Relaxed structures from a DFT study of Cr on Si's site at the Si core of the Frank partial of vacancy type in SiC (P63mc)

They can include metastable forms and reference structures, such as a clean host or a free molecule. Learned potentials proposed many of the starting structures, and made any amorphous part.

The defect in the dipole's cell (C360CrSi359, net moment 2 μB), relaxed in r2SCAN:
720
Lattice="15.9459 -19.0004 0.0069 16.0182 19.0004 0.1043 0 0 12.3107" pbc="T T T"
Si 19.472 -8.436 0.047
C 14.196 -6.487 0.049
C 21.252 -8.998 0.051
C 19.48 -6.548 0.069
Si 15.981 -5.929 0.066
Si 21.234 -5.868 0.072
C 16.03 -4.059 0.101
C 21.25 -4.002 0.09
C 10.709 -3.707 0.066
Si 17.794 -3.438 0.106
Si 12.549 -3.335 0.101
C 17.874 -1.564 0.143
Si 21.346 -0.918 0.13
C 8.989 2.863 0.119
C 19.485 3.425 0.145
Si 21.241 3.989 0.134
Si 16.032 4.056 0.148
C 10.689 5.603 0.115
Si 7.117 5.745 0.066
C 16.011 5.93 0.12
C 21.274 5.852 0.101
Si 12.458 6.373 0.117
Si 17.771 6.572 0.112
C 7.126 7.652 0.064
C 12.468 8.252 0.096
C 17.768 8.464 0.089
Si 10.66 8.679 0.086
Si 15.991 9.078 0.09
C 10.662 10.561 0.066
C 12.692 -1.51 0.183
Si 10.981 -0.87 0.234
Si 16.134 -0.934 0.155
C 16.125 0.931 0.186
C 21.227 0.898 0.215
Si 14.389 1.55 0.203
Si 19.523 1.554 0.203
C 14.294 3.41 0.159
Si 10.734 3.744 0.152
C 11.043 0.918 0.292
Si 9.223 1.023 0.397
Si 6.354 0.231 1.222
C 4.491 -0.357 1.345
C 7.998 -3.316 1.406
C 2.626 -2.901 1.446
Si 4.455 -2.305 1.418
Si 0.787 0.324 1.428
C 25.199 0.49 1.397
C 16.781 -16.753 1.471
C 18.617 -14.201 1.52
C 13.233 -14.036 1.503
Si 15.032 -13.487 1.514
Si 20.406 -13.519 1.547
C 15.042 -11.569 1.543
C 9.729 -11.099 1.519
Si 13.286 -10.82 1.536
C 7.944 -8.386 1.502
Si 11.513 -8.145 1.539
C 6.164 -5.673 1.476
Si 7.969 -5.222 1.462
C 30.889 -0.305 1.543
Si 27.169 0.549 1.501
C 6.348 2.285 1.479
Si 2.664 2.877 1.47
C 20.401 -11.59 1.573
Si 18.607 -10.997 1.561
C 18.597 -9.097 1.58
C 13.266 -8.928 1.554
C 23.924 -8.749 1.601
Si 16.829 -8.457 1.576
Si 22.117 -8.308 1.595
C 16.843 -6.568 1.602
C 22.117 -6.439 1.608
C 11.519 -6.263 1.556
Si 18.609 -5.938 1.611
Si 13.339 -5.831 1.59
Si 23.864 -5.714 1.6
C 18.645 -4.065 1.638
C 13.398 -3.982 1.636
C 23.843 -3.893 1.598
Si 15.183 -3.417 1.646
Si 20.395 -3.407 1.637
Si 9.817 -3.01 1.608
Si 25.494 -2.978 1.593
C 29.106 -2.933 1.571
Si 24.218 -1.105 1.551
C 27.362 2.527 1.571
Si 29.188 3.029 1.58
Si 8.038 3.306 1.631
Si 23.88 3.78 1.588
C 8.029 5.217 1.617
C 23.933 5.637 1.596
Si 25.753 6.003 1.605
Si 9.777 6.095 1.645
Si 20.417 6.505 1.642
C 9.797 7.979 1.628
Si 7.982 8.372 1.605
C 15.123 8.422 1.633
C 20.418 8.389 1.621
Si 23.993 8.724 1.61
Si 13.329 8.94 1.63
Si 18.656 9.077 1.624
C 13.319 10.84 1.608
C 18.641 10.976 1.606
Si 11.51 11.297 1.602
Si 22.201 11.416 1.602
Si 16.857 11.633 1.604
C 11.494 13.213 1.591
C 16.84 13.556 1.584
Si 13.215 14.087 1.583
Si 18.637 14.174 1.577
Si 14.969 16.755 1.558
C 15.278 -1.553 1.693
C 20.491 -1.546 1.675
Si 13.551 -0.915 1.72
Si 18.732 -0.935 1.686
C 18.695 0.929 1.74
Si 16.959 1.562 1.725
C 11.68 3.32 1.704
C 16.895 3.439 1.691
C 22.09 3.369 1.669
Si 13.411 3.989 1.694
Si 18.641 4.057 1.684
C 13.372 5.84 1.661
C 18.641 5.932 1.655
Si 15.126 6.536 1.656
C 9.95 -1.179 1.802
C 13.569 0.926 1.753
Cr 22.238 1.445 1.827
Si 11.829 1.506 1.805
C 8.764 -0.069 2.045
C 7.281 -0.559 2.61
Si 7.179 -2.509 2.9
Si 3.564 0.305 2.918
C 14.041 -16.69 3.009
Si 15.874 -16.097 3.016
C 15.914 -14.172 3.048
Si 12.385 -13.293 3.047
Si 8.846 -7.847 3.04
C 8.832 -5.948 3.019
Si 5.312 -4.947 3.008
C 5.344 -3.002 2.968
C 1.716 -0.324 2.956
Si 24.533 1.267 2.982
C 3.585 2.237 3
Si 5.404 2.907 3.026
Si 17.713 -13.556 3.062
C 17.717 -11.637 3.093
C 12.385 -11.38 3.071
Si 15.943 -10.968 3.087
Si 21.264 -10.887 3.121
Si 10.637 -10.567 3.061
C 15.935 -9.073 3.108
C 21.252 -8.998 3.128
C 10.6 -8.676 3.071
Si 14.178 -8.364 3.1
Si 19.473 -8.436 3.125
Si 24.797 -8.043 3.141
C 14.196 -6.487 3.127
C 19.48 -6.548 3.147
C 24.799 -6.171 3.139
Si 15.982 -5.929 3.144
Si 10.661 -5.57 3.094
Si 26.52 -5.27 3.136
C 10.709 -3.707 3.144
Si 22.99 -3.322 3.137
C 26.49 -3.338 3.129
Si 28.155 -2.333 3.106
C 23.158 -1.423 3.119
C 28.053 -0.266 3.053
Si 29.959 0.358 3.079
C 24.713 3.101 3.123
Si 26.555 3.334 3.125
C 5.383 4.87 3.079
C 26.605 5.254 3.141
Si 7.117 5.745 3.143
Si 23.075 6.326 3.144
C 7.126 7.652 3.142
C 23.077 8.203 3.147
C 10.662 10.561 3.143
C 21.304 10.847 3.143
C 15.974 10.982 3.147
Si 14.174 11.552 3.143
Si 19.538 11.587 3.141
C 14.146 13.494 3.125
C 19.527 13.507 3.12
Si 15.927 14.188 3.12
C 15.901 16.118 3.099
Si 17.726 16.751 3.086
Si 21.235 -5.868 3.15
C 16.031 -4.059 3.179
C 21.252 -4.002 3.168
Si 17.795 -3.437 3.183
Si 12.549 -3.335 3.179
C 17.875 -1.564 3.221
Si 16.134 -0.935 3.233
Si 21.362 -0.918 3.219
C 8.989 2.863 3.196
C 14.295 3.41 3.237
C 19.492 3.425 3.227
Si 10.734 3.744 3.23
Si 21.253 3.972 3.216
Si 16.033 4.056 3.226
C 10.689 5.603 3.192
C 21.279 5.843 3.182
C 16.011 5.93 3.198
Si 12.458 6.374 3.195
Si 17.771 6.571 3.19
C 12.468 8.252 3.173
C 17.768 8.464 3.167
Si 10.659 8.679 3.164
Si 21.322 8.956 3.156
Si 15.991 9.078 3.168
C 12.692 -1.51 3.261
Si 10.981 -0.87 3.311
C 16.126 0.93 3.264
Si 14.391 1.55 3.281
Si 19.554 1.559 3.277
C 11.043 0.918 3.37
C 21.286 0.91 3.398
Si 9.223 1.023 3.475
Si 6.354 0.231 4.3
C 4.49 -0.357 4.423
C 16.782 -16.752 4.549
Si 7.969 -5.222 4.54
C 7.997 -3.316 4.483
C 2.626 -2.901 4.523
Si 4.455 -2.305 4.496
Si 0.788 0.324 4.505
C 25.309 0.443 4.498
Si 2.664 2.878 4.548
C 18.617 -14.201 4.598
C 13.236 -14.034 4.581
Si 15.034 -13.486 4.592
Si 20.406 -13.519 4.625
C 15.043 -11.568 4.62
C 9.732 -11.094 4.598
Si 18.608 -10.997 4.639
Si 13.287 -10.819 4.615
C 13.266 -8.928 4.632
C 7.944 -8.385 4.579
Si 11.513 -8.145 4.616
C 11.519 -6.263 4.634
C 6.164 -5.673 4.554
C 29.108 -2.933 4.648
Si 24.234 -1.104 4.636
C 30.891 -0.305 4.62
Si 27.212 0.529 4.59
C 6.348 2.285 4.556
Si 14.97 16.755 4.636
C 20.401 -11.589 4.651
C 18.598 -9.097 4.658
C 23.924 -8.749 4.678
Si 16.829 -8.457 4.654
Si 22.117 -8.308 4.672
C 16.844 -6.568 4.68
C 22.117 -6.44 4.686
Si 18.609 -5.938 4.689
Si 13.339 -5.831 4.668
Si 23.864 -5.714 4.679
C 18.646 -4.065 4.716
C 13.398 -3.982 4.713
C 23.843 -3.893 4.677
Si 15.183 -3.417 4.724
Si 20.396 -3.407 4.716
Si 9.816 -3.01 4.686
Si 25.496 -2.98 4.672
C 27.375 2.525 4.652
Si 29.193 3.03 4.66
Si 8.038 3.306 4.709
Si 23.884 3.808 4.673
C 8.029 5.217 4.695
C 23.936 5.652 4.675
C 13.372 5.84 4.738
C 18.642 5.932 4.733
Si 25.757 6.009 4.684
Si 9.777 6.095 4.723
Si 15.126 6.536 4.733
Si 20.417 6.505 4.718
C 9.797 7.979 4.705
Si 7.982 8.372 4.683
C 15.123 8.423 4.711
C 20.418 8.39 4.698
Si 23.994 8.725 4.687
Si 13.329 8.94 4.708
Si 18.656 9.077 4.702
C 13.318 10.841 4.686
C 18.641 10.976 4.684
Si 11.51 11.297 4.68
Si 22.201 11.417 4.68
Si 16.857 11.633 4.682
C 11.495 13.213 4.668
C 16.84 13.556 4.662
Si 13.216 14.088 4.661
Si 18.637 14.174 4.655
C 15.278 -1.554 4.77
C 20.492 -1.547 4.755
Si 13.551 -0.915 4.798
Si 18.734 -0.935 4.762
C 13.569 0.926 4.83
C 18.704 0.929 4.811
Si 16.964 1.562 4.799
C 11.68 3.32 4.781
C 16.897 3.439 4.768
C 22.102 3.358 4.766
Si 13.411 3.989 4.771
Si 18.643 4.056 4.762
C 9.949 -1.179 4.879
Si 11.829 1.506 4.883
Si 22.202 1.511 4.938
C 8.764 -0.069 5.122
C 7.281 -0.559 5.687
C 5.344 -3.002 6.045
Si 7.179 -2.509 5.977
C 1.716 -0.324 6.034
Si 3.564 0.306 5.996
Si 24.494 1.273 5.958
C 14.044 -16.69 6.089
Si 15.875 -16.096 6.095
C 15.914 -14.171 6.126
Si 17.713 -13.556 6.14
Si 12.385 -13.293 6.125
C 12.385 -11.38 6.149
Si 10.638 -10.565 6.139
C 10.6 -8.675 6.149
Si 8.846 -7.847 6.118
C 8.832 -5.948 6.096
Si 5.312 -4.946 6.085
C 28.077 -0.27 6.139
C 3.585 2.237 6.078
Si 5.404 2.907 6.104
C 17.717 -11.637 6.171
Si 15.943 -10.968 6.165
Si 21.264 -10.887 6.199
C 15.935 -9.073 6.186
C 21.252 -8.999 6.206
Si 14.178 -8.364 6.178
Si 19.473 -8.436 6.203
Si 24.798 -8.043 6.218
C 14.196 -6.487 6.204
C 19.48 -6.548 6.225
C 24.799 -6.171 6.216
Si 15.982 -5.929 6.222
Si 21.235 -5.868 6.228
Si 10.661 -5.57 6.172
Si 26.521 -5.269 6.214
C 21.253 -4.002 6.247
C 10.709 -3.707 6.221
Si 22.991 -3.319 6.216
C 26.494 -3.338 6.208
Si 28.161 -2.334 6.185
C 23.158 -1.423 6.196
Si 29.966 0.356 6.162
C 24.709 3.097 6.19
Si 26.55 3.331 6.2
C 5.383 4.87 6.157
C 26.605 5.253 6.218
Si 7.117 5.745 6.221
Si 23.075 6.333 6.221
C 7.127 7.652 6.219
C 23.077 8.207 6.226
C 17.768 8.464 6.245
Si 10.659 8.68 6.241
Si 21.321 8.957 6.233
Si 15.991 9.078 6.245
C 10.663 10.562 6.221
C 21.303 10.848 6.221
C 15.974 10.982 6.225
Si 14.174 11.552 6.221
Si 19.537 11.587 6.219
C 14.146 13.494 6.203
C 19.527 13.508 6.198
Si 15.927 14.188 6.198
C 15.901 16.118 6.177
Si 17.726 16.751 6.164
C 16.031 -4.059 6.256
Si 17.795 -3.437 6.26
Si 12.549 -3.336 6.256
C 17.875 -1.564 6.297
C 12.691 -1.511 6.338
Si 16.134 -0.935 6.31
Si 21.361 -0.912 6.298
C 16.129 0.93 6.339
C 8.989 2.863 6.274
C 14.295 3.409 6.314
C 19.496 3.422 6.304
Si 10.734 3.744 6.307
Si 21.253 3.989 6.296
Si 16.033 4.056 6.303
C 10.689 5.603 6.27
C 16.011 5.93 6.275
C 21.278 5.851 6.26
Si 12.458 6.374 6.272
Si 17.771 6.571 6.267
C 12.468 8.252 6.251
Si 10.98 -0.87 6.389
C 11.043 0.918 6.447
C 21.287 0.917 6.438
Si 14.392 1.55 6.357
Si 19.548 1.551 6.36
Si 9.223 1.023 6.552
Si 6.354 0.231 7.378
C 4.49 -0.357 7.501
C 25.27 0.456 7.538
C 16.783 -16.752 7.627
C 6.164 -5.673 7.632
Si 7.969 -5.222 7.617
C 7.998 -3.316 7.561
C 2.626 -2.901 7.601
Si 4.455 -2.305 7.574
Si 0.789 0.324 7.585
C 6.348 2.285 7.634
Si 2.664 2.878 7.625
C 18.618 -14.201 7.676
C 13.234 -14.035 7.659
Si 15.032 -13.487 7.67
Si 20.406 -13.519 7.703
C 15.042 -11.569 7.698
C 20.401 -11.589 7.729
C 9.731 -11.095 7.675
Si 18.608 -10.997 7.717
Si 13.286 -10.82 7.692
C 18.598 -9.097 7.735
C 13.265 -8.928 7.71
Si 16.829 -8.457 7.731
C 7.945 -8.384 7.657
Si 22.118 -8.308 7.75
Si 11.513 -8.145 7.694
C 11.519 -6.263 7.711
Si 13.339 -5.831 7.746
C 29.109 -2.934 7.728
Si 24.23 -1.105 7.707
C 30.894 -0.305 7.702
Si 27.193 0.531 7.653
C 27.369 2.523 7.728
Si 29.19 3.028 7.736
Si 23.881 3.803 7.741
C 23.934 5.65 7.749
C 11.495 13.213 7.746
C 16.84 13.556 7.74
Si 13.216 14.087 7.739
Si 18.637 14.174 7.732
Si 14.971 16.755 7.715
C 23.924 -8.75 7.756
C 16.844 -6.568 7.757
C 22.117 -6.441 7.763
Si 18.609 -5.938 7.767
Si 23.865 -5.714 7.756
C 18.646 -4.065 7.793
C 13.398 -3.982 7.791
C 23.844 -3.893 7.755
Si 15.182 -3.417 7.801
Si 20.396 -3.406 7.792
Si 9.817 -3.01 7.764
Si 25.497 -2.978 7.75
C 15.277 -1.554 7.846
C 20.492 -1.546 7.829
Si 18.732 -0.937 7.84
Si 8.038 3.306 7.787
C 16.897 3.439 7.845
C 22.096 3.362 7.839
Si 13.41 3.989 7.848
Si 18.643 4.056 7.838
C 8.029 5.217 7.773
C 13.372 5.84 7.816
C 18.641 5.932 7.809
Si 25.755 6.007 7.76
Si 9.777 6.095 7.801
Si 15.125 6.536 7.81
Si 20.415 6.51 7.795
C 9.797 7.979 7.783
Si 7.982 8.372 7.761
C 15.123 8.423 7.788
C 20.417 8.393 7.776
Si 23.994 8.727 7.765
Si 13.329 8.94 7.786
Si 18.655 9.078 7.779
C 13.319 10.841 7.764
C 18.641 10.977 7.761
Si 11.51 11.297 7.758
Si 22.201 11.417 7.757
Si 16.857 11.634 7.76
Si 13.55 -0.915 7.874
C 13.568 0.926 7.905
C 18.699 0.928 7.89
Si 16.961 1.562 7.877
C 11.679 3.32 7.858
C 9.95 -1.179 7.957
Si 11.828 1.506 7.96
Si 22.172 1.516 8.013
C 8.764 -0.069 8.2
C 7.281 -0.559 8.765
Si 24.476 1.276 9.008
C 5.344 -3.002 9.123
Si 7.179 -2.509 9.055
C 1.716 -0.324 9.113
Si 3.565 0.305 9.074
C 14.041 -16.691 9.166
Si 15.874 -16.097 9.172
C 15.914 -14.172 9.204
Si 17.713 -13.556 9.218
Si 12.382 -13.295 9.202
C 17.717 -11.637 9.248
C 12.384 -11.382 9.227
Si 15.942 -10.969 9.242
Si 10.637 -10.566 9.217
C 10.6 -8.675 9.227
Si 8.846 -7.847 9.196
C 8.832 -5.948 9.174
Si 10.661 -5.57 9.25
Si 5.312 -4.946 9.163
C 28.057 -0.269 9.213
Si 29.959 0.357 9.238
C 3.585 2.237 9.156
Si 5.404 2.907 9.182
C 5.383 4.87 9.235
Si 17.726 16.751 9.243
Si 21.264 -10.887 9.276
C 15.935 -9.074 9.263
C 21.252 -8.999 9.284
Si 14.178 -8.365 9.256
Si 19.473 -8.436 9.28
Si 24.798 -8.043 9.296
C 14.195 -6.487 9.282
C 19.48 -6.548 9.302
C 24.799 -6.172 9.295
Si 15.981 -5.929 9.299
Si 21.235 -5.869 9.305
Si 26.52 -5.27 9.292
C 16.03 -4.059 9.334
C 21.253 -4.004 9.322
C 10.709 -3.706 9.299
Si 17.793 -3.438 9.338
Si 12.549 -3.335 9.334
Si 22.989 -3.319 9.292
C 26.492 -3.339 9.287
Si 28.156 -2.334 9.263
C 23.154 -1.423 9.271
C 24.698 3.095 9.26
Si 26.544 3.327 9.274
C 26.602 5.249 9.295
C 10.689 5.603 9.348
Si 7.117 5.745 9.299
C 21.276 5.854 9.336
Si 23.074 6.332 9.297
Si 17.77 6.572 9.344
C 7.127 7.652 9.297
C 23.076 8.207 9.303
C 12.468 8.252 9.329
C 17.768 8.465 9.322
Si 10.66 8.679 9.319
Si 21.321 8.958 9.311
Si 15.991 9.078 9.323
C 10.662 10.561 9.299
C 21.303 10.849 9.299
C 15.973 10.982 9.302
Si 14.174 11.552 9.299
Si 19.537 11.588 9.297
C 14.146 13.494 9.281
C 19.527 13.508 9.276
Si 15.927 14.188 9.276
C 15.901 16.118 9.256
C 17.872 -1.565 9.373
C 12.692 -1.51 9.416
Si 16.132 -0.935 9.386
Si 21.356 -0.916 9.373
C 16.122 0.93 9.415
Si 14.388 1.55 9.434
Si 19.536 1.552 9.44
C 8.989 2.863 9.351
C 14.293 3.41 9.391
C 19.492 3.423 9.381
Si 10.734 3.744 9.385
Si 21.248 3.993 9.37
Si 16.031 4.057 9.38
C 16.01 5.93 9.353
Si 12.458 6.374 9.35
Si 10.981 -0.87 9.466
C 11.043 0.918 9.524
C 21.275 0.915 9.503
Si 9.223 1.023 9.63
Si 6.354 0.231 10.456
C 7.998 -3.316 10.639
C 4.491 -0.357 10.579
C 25.243 0.464 10.61
C 16.781 -16.753 10.705
C 13.233 -14.036 10.736
Si 15.031 -13.487 10.747
C 7.944 -8.385 10.735
C 6.164 -5.673 10.71
Si 7.969 -5.222 10.695
C 2.626 -2.901 10.679
Si 4.455 -2.305 10.651
Si 0.786 0.324 10.662
Si 27.177 0.535 10.729
C 6.348 2.285 10.712
Si 2.663 2.877 10.703
C 18.617 -14.201 10.753
Si 20.406 -13.519 10.78
C 15.041 -11.569 10.776
C 20.401 -11.59 10.806
C 9.731 -11.096 10.752
Si 18.607 -10.997 10.794
Si 13.286 -10.82 10.77
C 18.597 -9.097 10.813
C 13.265 -8.929 10.787
C 23.924 -8.75 10.834
Si 16.829 -8.457 10.809
Si 22.118 -8.308 10.828
Si 11.513 -8.145 10.772
C 16.843 -6.568 10.835
C 22.117 -6.44 10.841
C 11.519 -6.264 10.789
Si 18.608 -5.939 10.844
Si 13.339 -5.831 10.823
Si 23.864 -5.713 10.834
C 23.842 -3.893 10.832
Si 9.817 -3.01 10.841
Si 25.494 -2.978 10.827
C 29.106 -2.932 10.806
Si 24.222 -1.106 10.782
C 30.887 -0.306 10.779
C 27.365 2.522 10.803
Si 29.187 3.027 10.813
Si 23.876 3.804 10.815
C 23.932 5.649 10.825
Si 25.753 6.006 10.837
Si 7.982 8.372 10.838
Si 23.993 8.724 10.844
C 13.318 10.84 10.841
C 18.641 10.977 10.839
Si 11.51 11.297 10.836
Si 22.201 11.417 10.835
Si 16.857 11.634 10.837
C 11.495 13.213 10.824
C 16.84 13.556 10.818
Si 13.215 14.088 10.817
Si 18.637 14.174 10.81
Si 14.969 16.755 10.793
C 18.644 -4.067 10.871
C 13.398 -3.982 10.869
Si 15.182 -3.417 10.879
Si 20.393 -3.411 10.867
C 15.278 -1.553 10.925
C 20.484 -1.555 10.899
Si 18.728 -0.937 10.916
Si 8.038 3.306 10.864
C 11.68 3.32 10.936
C 16.893 3.439 10.922
C 22.088 3.364 10.911
Si 13.41 3.989 10.926
Si 18.638 4.057 10.915
C 8.029 5.217 10.85
C 13.372 5.84 10.894
C 18.64 5.933 10.886
Si 9.777 6.095 10.878
Si 15.126 6.536 10.888
Si 20.414 6.51 10.872
C 9.797 7.979 10.861
C 15.123 8.422 10.866
C 20.417 8.393 10.853
Si 13.329 8.94 10.863
Si 18.655 9.078 10.857
C 9.95 -1.179 11.035
Si 13.551 -0.915 10.953
C 13.569 0.927 10.985
C 18.683 0.928 10.964
Si 11.829 1.506 11.038
Si 16.951 1.562 10.953
Si 22.141 1.521 11.087
C 8.764 -0.069 11.278
C 7.282 -0.559 11.843
Si 7.179 -2.509 12.133
Si 24.464 1.288 12.091
C 14.038 -16.69 12.243
Si 15.872 -16.097 12.249
Si 5.312 -4.947 12.241
C 5.344 -3.002 12.201
C 1.716 -0.325 12.19
Si 3.564 0.305 12.151
C 3.585 2.237 12.233
C 15.913 -14.172 12.281
Si 17.713 -13.556 12.295
Si 12.382 -13.295 12.279
C 17.717 -11.637 12.326
C 12.384 -11.382 12.304
Si 15.942 -10.969 12.32
Si 10.636 -10.568 12.294
C 15.935 -9.074 12.341
C 10.6 -8.676 12.304
Si 14.178 -8.365 12.333
Si 8.846 -7.848 12.274
C 8.832 -5.948 12.252
Si 10.661 -5.57 12.328
Si 28.152 -2.334 12.341
C 23.149 -1.422 12.349
C 28.04 -0.266 12.292
Si 29.954 0.358 12.317
Si 5.404 2.907 12.259
C 24.703 3.1 12.331
Si 26.545 3.331 12.349
C 5.383 4.87 12.312
C 15.9 16.118 12.333
Si 17.725 16.751 12.32
Si 21.264 -10.887 12.354
Si 24.798 -8.043 12.374
C 24.799 -6.172 12.372
Si 26.519 -5.271 12.369
Si 22.987 -3.319 12.37
C 26.489 -3.339 12.364
C 26.602 5.251 12.372
Si 23.073 6.326 12.377
C 23.077 8.202 12.381
Si 21.321 8.955 12.389
C 21.303 10.847 12.377
C 15.973 10.982 12.38
Si 14.174 11.552 12.376
Si 19.538 11.587 12.374
C 14.146 13.494 12.358
C 19.527 13.507 12.353
Si 15.927 14.188 12.353
